DFT results

mBEEF predicts that NiCo6Al (P4/mmm) has a D(E) averaged from about 0.2 eV below to about 0.2 eV above E_F of 0.593 states/eV per atom, a spin polarization around the Fermi energy of -62.48 % and a maximum site-projected spin moment of 1.908 μ_B.

LDA gives BaZrN2 (R-3m) (+1.6% biaxial strain in the (10-10) plane) (remark: doubtful: the average over energy may be far from the value at the Fermi level itself, and can even change the other way) a D(E) averaged from about 0.2 eV below to about 0.2 eV above E_F of 0.174 states/eV per atom.

HSE predicts that Sc6ZrTa (Pmm2) has a D(E) averaged from about 0.2 eV below to about 0.2 eV above E_F of 0.916 states/eV per atom.

GW (G0W0@PBE) predicts that PdIn (Pm-3m) (-3% biaxial strain in the (111) plane) has a D(E) averaged from about 0.2 eV below to about 0.2 eV above E_F of 0.337 states/eV per atom and an average v_F of 10.58 10⁵ m/s.

AM05 gives MgGa2Te4 (I422) a D(E) averaged from about 0.2 eV below to about 0.2 eV above E_F of 0.087 states/eV per atom.

vdW-DF3-opt2 predicts that CrW3C2N2 (P-6m2) has a D(E) averaged from about 0.2 eV below to about 0.2 eV above E_F of 0.364 states/eV per atom.

r2SCAN+rVV10 predicts that Ge3Se2S (Amm2) (+1.6% biaxial strain in the (001) plane, other dimensions held) has a D(E) averaged from about 0.2 eV below to about 0.2 eV above E_F of 0.060 states/eV per atom, a strain energy of 2.593 meV/atom and an avg. in-plane stress (+ = tension) of 1.248 GPa.

LDA predicts that NpAu2Sn2 (I4/mmm) (remark: not the ground state) has a D(E) averaged from about 0.2 eV below to about 0.2 eV above E_F of 2.507 states/eV per atom, a spin polarization around the Fermi energy of 88.91 % and a maximum site-projected spin moment of 3.986 μ_B.

GGA-PBEsol predicts that FeRh3Al2 (P4/mmm) (-0.8% biaxial strain in the (001) plane) has a D(E) averaged from about 0.2 eV below to about 0.2 eV above E_F of 0.492 states/eV per atom, a spin polarization around the Fermi energy of -64.45 %, a maximum site-projected spin moment of 3.098 μ_B, an E_MAE (easy axis > 0) of 0.006 meV/atom, a K_u of 0.073 MJ/m³ and an orbital moment of the most magnetic element of 0.050 μ_B.

GGA-PBEsol gives VWSi2C4 (P3m1) (on the lattice of NbWSi2C4) a D(E) averaged from about 0.2 eV below to about 0.2 eV above E_F of 0.336 states/eV per atom.

r²SCAN predicts that Nb2CSe2 (R-3m) (started as C2/m) has a D(E) averaged from about 0.2 eV below to about 0.2 eV above E_F of 0.215 states/eV per atom.

SCAN+rVV10 predicts that La2Li3AlGe4 (P-4m2) (on the lattice of La2Li3AlSn4) has a D(E) averaged from about 0.2 eV below to about 0.2 eV above E_F of 0.128 states/eV per atom.